DFT results

Cd8Se3Te5 (Cm), neutral Te vacancy (site 1 of 3), 32-atom cell, from the pure elements by r²SCAN → E_f 2.64 eV
Tl₂YNaCl₆ (R3̄), neutral Tl_Y, 40-atom supercell, referenced to the pure elements by r²SCAN → E_f 7.13 eV
Pd₆Ba₂BSb (C2/m), neutral B_Pd, 30-atom supercell, referenced to the pure elements by r²SCAN → E_f 1.69 eV
CuGaSi2O6 (R3), neutral O vacancy (next to 1 Ga and 2 Si), 40-atom cell, from the pure elements by GGA-PBEsol → E_f 4.53 eV
TaWSi4 (C2/m), neutral B interstitial, 36-atom cell, from the pure elements by BLYP (remark: doubtful: it includes the strain energy of another functional's geometry) → E_f 1.25 eV
ordered AlP₀.₂₅As₀.₂₅Sb₀.₅ (Amm2), neutral V_As, 48-atom supercell, referenced to the pure elements by GGA-PBEsol (remark: doubtful) → E_f 3.30 eV
KRhTe2 (R-3m), neutral O interstitial, 28-atom cell, from the pure elements by SCAN (remark: doubtful: it includes the strain energy of another functional's geometry) → E_f -2.10 eV
Cu₃Zr (C2/m), neutral Bᵢ, 36-atom simulation cell, Cu-rich chemical potentials by r²SCAN → E_f 0.59 eV
PbHgZn2Te4 (Pmm2), neutral Te interstitial, 32-atom cell, from the pure elements by r2SCAN+rVV10+SOC (remark: doubtful: it includes the strain energy of another functional's geometry) → E_f 0.50 eV
ordered In₀.₅Ga₀.₅As (R3), neutral Asᵢ, 32-atom supercell, referenced to the pure elements by r2SCAN+rVV10 → E_f 2.37 eV
AuIr₃Ca₂Ge₄ (P4̄m2), neutral V_Au, 40-atom supercell, referenced to the pure elements by rSCAN (remark: doubtful: it includes the strain energy of another functional's geometry) → E_f -0.07 eV
ordered Mg₀.₁₂₅Cd₀.₇₅Zn₀.₁₂₅Se (I4̄m2), neutral Zn_Cd, 32-atom supercell, referenced to the pure elements by WC (remark: doubtful: it includes the strain energy of another functional's geometry) → E_f 0.01 eV
AuRhHf₄ (P4/mmm), neutral V_Hf (12-fold site), 24-atom supercell, referenced to the pure elements by mBEEF (remark: doubtful: it includes the strain energy of another functional's geometry) → E_f 3.61 eV
In5Al3Sb8 (Pm), neutral Sb vacancy (site 8 of 8), 32-atom cell, from the pure elements by r²SCAN → E_f 2.63 eV
Ga₄CoBa (Pmma), neutral V_Ga (7-fold site), 24-atom supercell, referenced to the pure elements by HSE (remark: doubtful: it includes the strain energy of another functional's geometry) → E_f 1.45 eV
stillwellite-type SrBPO₅, neutral Hᵢ, 24-atom supercell, referenced to the pure elements by MS2 (remark: doubtful: it includes the strain energy of another functional's geometry) → E_f 2.87 eV
NaBH3 (P-1), neutral H vacancy (site 3 of 3), 60-atom cell, from the pure elements by r²SCAN → E_f 1.79 eV
ZnPd₄Ti₄ (I4/mmm), neutral V_Ti, 27-atom supercell, referenced to the pure elements by HSE (remark: doubtful: it includes the strain energy of another functional's geometry) → E_f 1.86 eV
Bi₃Pd₁₂Zr (P4/mmm), neutral Krᵢ, 32-atom supercell, referenced to the pure elements by r²SCAN (remark: doubtful) → E_f 6.03 eV
InHf₂N (R3m), neutral Hf_In, 28-atom supercell, referenced to the pure elements by r²SCAN → E_f 0.76 eV
AuIr₂Ti₂ (P4/mbm), neutral Au_Ir, 30-atom supercell, referenced to the pure elements by r2SCAN+D3(BJ)+SOC (remark: doubtful: it includes the strain energy of another functional's geometry) → E_f 0.63 eV
In3Ga2P5 (Imm2), neutral Cu interstitial, 30-atom cell, from the pure elements by r²SCAN → E_f 2.15 eV
Sn₂LaBa₃O₉ (P3̄m1), neutral La_Ba (site 2 of 2), 30-atom supercell, referenced to the pure elements by HSE (remark: doubtful: it includes the strain energy of another functional's geometry) → E_f -3.37 eV
Ag2NiCr2Se6 (C2/m), neutral Ag-on-Cr antisite, 33-atom cell, from the pure elements by r2SCAN+rVV10 (remark: doubtful: it includes the strain energy of another functional's geometry) → E_f 2.39 eV